* MgZrAuAg (F-43m): PBEsol+SOC formation energy -0.4 eV/atom
* WS$_{2}$O (No. 191): PBEsol formation energy -0.8 eV/atom
* Mg5S3SeTe (Imm2): LDA formation energy -1.3 eV/atom
* Ca2CuS3 (Immm): r²SCAN+SOC formation energy -1.6 eV/atom
* Zr-Pd-Ag compound ZrPdAg (No. 107): RPA@r²SCAN formation energy -0.5 eV/atom
* CuSbS4 (C2/c): r²SCAN+D4 formation energy -0.1 eV/atom
* Ti-Os-Co-Ga compound TiOsCoGa (No. 216): RPA@r²SCAN formation energy -0.5 eV/atom
* Na2HfF6 (P-62m): PET-MAD-S 1.6 (machine-learned potential) formation energy -3.7 eV/atom